First-principles data

the reaction Al(hfac)Cl2* → AlCl2* + hfac* on Al/Cu-terminated θ-CuAl2(101) (hfac: hexafluoroacetylacetonate) was studied in RPBE//rev-vdW-DF2 (remark: this method puts whole depositions too far uphill; the surface itself rearranges), where its reaction energy with each species adsorbed separately equals 0.71 eV. Within HSE06-D3(BJ)//r2SCAN+rVV10 with a CCSD(T) cluster correction, the reaction BH2* → BH* + H* (decomposition of an adsorbed fragment; the group's H moves to a surface C atom that is two bonds from its site) at two neighbouring top atoms (C-BH2 and bare C) on otherwise H-covered diamond(111) (simulation box cross-sectional area: 0.88 nm2) (remark: not checked against measurements) is found to have a ΔE of 0.03 eV. The reaction O-InMe2* → O-In(CH2)* + CH4 (hydrogen transfer between ligands; following O-H* + InMe3 → O-InMe2* + CH4; the grafted In is bonded to one O and one OH of the surface) on OH-terminated α-cristobalite SiO2(101), 4.9 single SiOH/nm² (slab model with a 1.63 nm² lateral cell) was studied in HSE06-D3(BJ)//r2SCAN+rVV10 (remark: not checked against measurements), where its reaction energy including product desorption, at the best site found equals 2.59 eV. Within optB88-vdW//rev-vdW-DF2, the surface reaction SiH3CH3_ad → SiH2CH3_ad + H_ad on Si-terminated Mo3Si(110) in the presence of 7.4 coadsorbed Br per nm² (slab area 1.35 × 10⁻¹⁴ cm² per cell) (remark: not checked against measurements) is found to have a reaction energy with each species adsorbed separately of 0.65 eV. The reaction SiH2Cl* → SiH2* + Cl* (decomposition of an adsorbed fragment; the group's Cl moves to a surface Si atom that is three or more bonds from its site, and its Si atom bonds to a surface Si atom that is two bonds from its site) at the two atoms of one dimer (Si-SiH2Cl and Si-Cl) on otherwise clean Si(001)-2×1 with one P atom occupying the closest equivalent top site that is not bonded to the site (slab model with a 2.36 nm² lateral cell) was studied in HSE06-D3(BJ)//r2SCAN+rVV10 (remark: not checked against measurements; a state with two lone dangling bonds may have a lower, spin-polarized form; its electronic state is in doubt; the reference surface relaxed to a lower form), where its reaction energy ΔE equals -0.47 eV. Within RPBE//rev-vdW-DF2, the reaction CH2C(C)NH2* → CHC(C)NH2* + H* on Co/Si-terminated CoSi2(110) (remark: not checked against measurements) is found to have a reaction energy with each species adsorbed separately of -0.09 eV. Within rev-vdW-DF2, the dissociation of adsorbed CH3C(CH2)OH into adsorbed CH3C(CH)OH and H on Pt(111) (remark: not checked against measurements) is found to have a reaction energy with each species adsorbed separately of -0.04 eV. The reaction I* + H* → HI(g) (recombinative desorption) at the two atoms of one dimer (Si-I and Ge-H) on otherwise H-covered Si(001)-2×1 (2.36 nm² cell) was studied in rev-vdW-DF2//r2SCAN+rVV10 (remark: not checked against measurements), where its ΔE to the non-interacting products (reaction energy) equals 2.48 eV, its reaction energy with products still adsorbed equals 2.03 eV and its energy needed to release the adsorbed product into the gas phase equals 0.46 eV. The reaction Ga-O + H2 → Ga-H + H-O of one molecule with one Ga-O bond in amorphous phase of Ga2O3 (one typical bond, r = 1.84 Å, θ(Ga–O–Ga) = 99°/129° to it, nearest neighbors of attacked Ga: 5 O, of leaving O: 3 Ga) was studied in r2SCAN on r2SCAN+rVV10 geometries (remark: the same calculation in r2SCAN+rVV10 missed its lab check on reaction energies; a learned potential made the glass; the search is unsure in glasses with a metal; reducing the cations instead may be far more favourable; the attacked bond doesn't fully break), where its energy of the product minus that of the free molecule plus the empty glass equals 1.07 eV. the reaction CH4* → CH3* + H* on Al-terminated Ni2Al3(10-11) was studied in RPBE//rev-vdW-DF2 (remark: not checked against measurements), where its reaction energy with each species adsorbed separately equals -0.30 eV. Within optB88-vdW//rev-vdW-DF2, the elementary step *SiH2Br2 → *SiH2Br + *Br on the Si/Ti-terminated (131) facet of TiSi2 (C54 structure, a < b < c) (remark: not checked against measurements; an adsorbate has partly split) is found to have a reaction energy with each species adsorbed separately of -1.07 eV. The reaction O-H* + O-Al(OH)2* → (O)2Al(OH)* + H2O (condensation; following O-H* + AlMe3 → O-AlMe2* + CH4 and then O-AlMe2* + H2O → O-AlMe(OH)* + CH4 and then O-AlMe(OH)* + H2O → O-Al(OH)2* + CH4; the grafted Al is bonded to one O and one OH of the surface) on hydroxylated α-Al2O3(0001), with 15.3 bridging OH per nm² (1.37 nm² cell) was studied in HSE06-D3(BJ)//r2SCAN+rVV10 (remark: not checked against measurements), where its E(separated products) − E(initial state) equals 0.92 eV, its E_rxn to the separated products, at the best site found equals 0.21 eV, its ΔE_rxn to the adsorbed products, prior to product desorption equals 0.38 eV and its energy change on desorption of the product molecule (adsorbed → gas) equals 0.54 eV. The reaction H* + H* → H2(g) (recombinative desorption) at two bonded surface atoms (Ga-H and Bi-H) on otherwise uncovered (110) surface of GaAs (slab model with a 1.35 nm² lateral cell) was studied in r2SCAN+rVV10 (remark: not checked against measurements), where its ΔE to the non-interacting products (reaction energy) equals -0.46 eV, its reaction energy with products still adsorbed equals -0.54 eV and its energy needed to release the adsorbed product into the gas phase equals 0.07 eV. the splitting of surface-bound N2H4 into surface-bound NH2NH and H on the rhodium (211) surface already carrying 1.7 cyclopentadienyl ligands per square nanometer (slab area 1.78 × 10⁻¹⁴ cm² per cell) was studied in RPBE//rev-vdW-DF2 (remark: not checked against measurements; the search may have missed a lower arrangement of the layer), where its reaction energy with each species adsorbed separately equals -0.50 eV. RuAl(110), Al/Ru-terminated: cyclo[C(CH2CH3)CH2CH2CH2CH]* → cyclo[C(CH2CH3)CH2CH2CHCH]* + H* was studied in optB88-vdW//rev-vdW-DF2 (remark: not checked against measurements), where its reaction energy with each species adsorbed separately equals -0.29 eV. The reaction Si-O + HCl → Si-Cl + H-O of one molecule with one Si-O bond in boron-doped amorphous silica (4 B per 15 Si, Si30B8O72 supercell) (for one 1.62 Å Si–O bond chosen for its low-energy transition state, attacked Si coordinated by 4 O, leaving O by 2 Si, Si–O–Si angle 127°) was studied in r2SCAN+rVV10 (remark: this method missed its lab check on reaction energies; the glass is a bond-switching model), where its energy of the product minus that of the free molecule plus the empty glass equals 0.61 eV. The ligand transfer O* + CCl4 → O-CCl3* + Cl*, which hands Cl to a top Sc atom (originally bonded to 5 O) on (111)-oriented bixbyite Sc2O3 with a clean surface (periodic surface cell, 1.67 nm² in area) was studied in ωB97M-V//r2SCAN+rVV10 (remark: not checked against measurements; the ligand ends on another atom), where its ΔE from the separated reactants to the product equals -3.40 eV. Within RPBE//rev-vdW-DF2, the reaction Si2H6* + F* → SiH3SiH2* + HF* on Si-terminated PtSi(011) (axes b < a < c) precovered with 5.1 F per nm² (1.58 nm² cell) (remark: not checked against measurements; it may split as it lands; the surface itself rearranges) is found to have a reaction energy with each species adsorbed separately of 0.45 eV. the conversion of adsorbed SiH4 to adsorbed SiH3 plus adsorbed hydrogen on Ir(111) covered beforehand by 1.9 hfac per nm² (1.61 nm² cell, hfac: hexafluoroacetylacetonate) was studied in RPBE//rev-vdW-DF2 (remark: not checked against measurements; it may split as it lands; a bond is so stretched that an adsorbate may be little more than its pieces; an adsorbed state may be short-lived), where its reaction energy with each species adsorbed separately equals -1.09 eV. Within optB88-vdW//rev-vdW-DF2, the reaction SiHCH3* → CH3* + SiH* on Mo/Si-terminated tetragonal MoSi2(110) (remark: not checked against measurements) is found to have a reaction energy with each species adsorbed separately of 0.58 eV. the Hf(NH3)F2* fragmentation step giving HfF2* + NH3* on a HfN(100) slab with an Hf/N mixed termination was studied in r2SCAN+rVV10//rev-vdW-DF2 (remark: this method puts whole depositions too far uphill), where its reaction energy with each species adsorbed separately equals 0.08 eV. SiClN(C(CH3)(NCH3))(CH3)(ads) → SiN(C(CH3)(NCH3))(CH3)(ads) + Cl(ads) on NiSi(010) with Ni/Si termination (axes b < a < c) was studied in optB88-vdW//rev-vdW-DF2 (remark: not checked against measurements), where its reaction energy with each species adsorbed separately equals -0.04 eV. Al-terminated NiAl(100): AlH2(N(CH3)2)* -> AlH(N(CH3)2)* + H* was studied in r2SCAN+rVV10//rev-vdW-DF2 (remark: this method puts whole depositions too far uphill), where its reaction energy with each species adsorbed separately equals 0.13 eV. The reaction BCl2* → BCl* + Cl* (decomposition of an adsorbed fragment; the group's Cl moves to a surface Ge atom that is three or more bonds from its site, and its B atom bonds to a surface Ge atom that is bonded to its site) at neighbouring atoms of two dimers in one row (Ge-BCl2 and Ge-Cl) on Ge(001) 2×1 surface without co-adsorbates (slab model with a 2.56 nm² lateral cell) was studied in rev-vdW-DF2//r2SCAN+rVV10 (remark: not checked against measurements; other bonds change too), where its reaction energy ΔE equals 0.36 eV.